First-principles data

Task: estimate the LAK result for SrAsH (space group P2₁/m) (-0.8% biaxial strain parallel to (010)).
Answer: atomic volume 22.9 A^3/atom

Task: estimate the PBEsol result for Cu₂HgCl₃I (space group P1).
Answer: E_f -0.49 eV/atom

Task: estimate the PBEsol result for Ta2NbAu (space group P4/mmm).
Answer: minimum optical phonon frequency ω_min at the Γ point (imaginary modes negative) 105.3 1/cm

Q: What does HSE06 give for AgCuF6 (space group P312) (+2.4% shear strain between [11-20] and [1-100])?
A: The magnetic moment is 0.00 μ_B/atom.

Task: estimate the optB88-vdW result for Nb₂N (space group Pnnm).
Answer: theoretical VBM–CBM gap 0.00 eV
In experiments on Nb2N (phase not stated), the band gap is 0 eV (a metal, no gap).

Task: estimate the r2SCAN result for Ni2PdSn (space group P4/mmm).
Answer: crystallographic density D_x 10.34 g/cm³, average nearest-neighbor distance ⟨d_NN⟩ 2.674 angstrom, length of lattice vector a 3.849 angstrom, length of lattice vector c 3.713 angstrom and average distance from the Pd site to its 13 nearest neighbors 2.769 angstrom

Q: What does HSE06 give for YPdRhGe₂ (space group I4̄m2)?
A: The theoretical VBM–CBM gap is 0.00 eV.

Q: What does PBEsol give for Au₂CdSiTe₄ (space group I4̄2m)?
A: The minimum optical phonon frequency ω_min at the Γ point (imaginary modes negative) is 16.79 1/cm.

Task: estimate the evGW0@PBEsol result for MgCd7Te8 (space group P3m1).
Answer: theoretical VBM–CBM gap 1.46 eV

Task: estimate the vdW-DF3-opt2 result for NaLa₂CsTe₄ (space group P2/m).
Answer: incompressibility 27 GPa

Task: estimate the PBEsol result for Hg₂Zn₄SeTe₅ (space group P3m1).
Answer: atomic volume 29.1 A^3/atom

Task: estimate the HSE06 result for CaGaH₅ (space group P2₁) (+1% biaxial strain parallel to (001)).
Answer: theoretical VBM–CBM gap 3.33 eV

Task: estimate the HSE12s result for TiAs (space group P6̄m2) (-3% biaxial strain parallel to (0001)) (remark: without LO-TO splitting).
Answer: ω_max(Γ) 267 1/cm

Task: estimate the HSE06 result for La₂Pd₂PAsO₂ (space group P4mm).
Answer: DOS near E_F (about ±0.2 eV) 0.278 states/eV per atom

Task: estimate the HSE06 result for Mg₂AgInSe₄ (space group I4̄2m) (at 2 gigapascals).
Answer: theoretical minimum direct band gap 2.303 eV

Task: estimate the r2SCAN+SOC result for Ba2AuSb (space group Fm-3m).
Answer: E_f -1.09 eV/atom